DFT results

| formula | symmetry | case | theory | remark | result |
|---|---|---|---|---|---|
| RuCu2O5 | I4mm | (001) in-plane biaxial strain of -2.4%, no out-of-plane cell relaxation | rev-vdW-DF2 | - | N(E) within ~0.2 eV of EF 0.219 states/eV per atom; energy difference ΔE with respect to the unstrained lattice 14.91 meV per atom; mean in-plane stress (negative in compression) -5.641 GPa |
| NbMoRuPt | F-43m | - | vdW-DF3-opt1 | - | N(E) within ~0.2 eV of EF 1.119 states/eV per atom; average electron speed at the Fermi level 3.213 10⁵ m/s |
| Rh2Cu3 | R-3m | - | AM05 | - | N(E) within ~0.2 eV of EF 0.842 states/eV per atom |
| TiNi5Cu2 | I4/mmm | biaxial ε∥ = -0.8%, (001) plane | GAM | doubtful: the average over energy may be far from the value at the Fermi level itself, and can even change the other way | N(E) within ~0.2 eV of EF 0.690 states/eV per atom |
| Cu3Mg | Pm-3m | - | r2SCAN-L | - | N(E) within ~0.2 eV of EF 0.311 states/eV per atom |
| Ti6Ge2Si | P-62m | - | DFT-r2SCAN | - | N(E) within ~0.2 eV of EF 0.522 states/eV per atom; Voigt–Reuss–Hill shear modulus 83.46 GPa; isotropic Young's modulus in the Voigt–Reuss–Hill (VRH) scheme 209.4 GPa; elastic constant C11 265.8 GPa; elastic constant C12 86.24 GPa; elastic constant C13 100.5 GPa |
| Rb2CuTlF6 | Fm-3m | - | MS1 | - | N(E) within ~0.2 eV of EF 0.404 states/eV per atom; highest spin moment of any atom 0.000 μ_B |
| Te3Se4 | C2/m | at 6 GPa | rev-vdW-DF2 | - | N(E) within ~0.2 eV of EF 0.384 states/eV per atom |